Calculated properties

Compound  Space group  Case  Theory  Remark  Result
delta-Pd2Al3  P-3m1  V substituting for Al (6-fold site), 1 in 18  HSEsol  doubtful  total magnetization of the cell 2.835 μB
FeLa2LiO6  R-3, No. 148  Br_Li, substitution level 1/4  AM05  not the ground state; doubtful: the moment doesn't fit the electron count, so bands are partly filled on this k-mesh  total magnetization of the cell 13.48 μB; largest local magnetic moment (spin contribution) 2.887 μB
cubic cadmium telluride  -  Hf_Cd, substitution level 1/16  TM  doubtful: the moment doesn't fit the electron count, so bands are partly filled on this k-mesh  total magnetization of the cell 1.749 μB; largest local magnetic moment (spin contribution) 0.861 μB
KTcCl3  Cc  Se substituting for Cl (site 1 of 6), 1 in 24  MS1  -  total magnetization of the cell 1 μB; largest local magnetic moment (spin contribution) 0.474 μB
AlGaBN3  P21, No. 4  v_Ga (q = 0), simulation box of 36 atoms  r2SCAN+D4  doubtful: the cell isn't fully relaxed  total magnetization of the cell 3 μB; largest local magnetic moment (spin contribution) 0.514 μB
AuKTe  P63/mmc, No. 194  Pb_Au, Pb doping level: 12.5%  HSE06  doubtful: a missing or small moment may come from starting with too little spin, or none  total magnetization of the cell 0.000 μB; largest local magnetic moment (spin contribution) 0.000 μB
antiperovskite InTi3N  -  Rh_Ti, substitution level 1/24  PBEsol  doubtful: the moment doesn't fit the electron count, so bands are partly filled on this k-mesh  total magnetization of the cell 2.153 μB; largest local magnetic moment (spin contribution) 0.197 μB
rubidium lithium molybdate (RbLiMoO4)  Cc, No. 9  Pb_Li, substitution level 1/4  r2SCAN  doubtful: the cell isn't fully relaxed  total magnetization of the cell 1 μB; largest local magnetic moment (spin contribution) 0.411 μB
A-type Y2O3  P-3m1  N substituting for O (6-fold site), 1 in 18  PBEsol  -  total magnetization of the cell 1 μB
Mg4CdZnO6  C2/m  neutral Mg vacancy (site 1 of 2), 24-atom cell  LDA+U  -  total magnetization of the cell 0.001 μB; largest local magnetic moment (spin contribution) 0.006 μB
AuKH3  I4/mmm, No. 139  Sr_K, substitution level 1/8  TASK  doubtful  total magnetization of the cell 0.468 μB; largest local magnetic moment (spin contribution) 0.024 μB
InBi2ScO6  R3, No. 146  Pb_Bi (site 2 of 2), substitution level 1/8  LDA  -  total magnetization of the cell 1 μB; largest local magnetic moment (spin contribution) 0.281 μB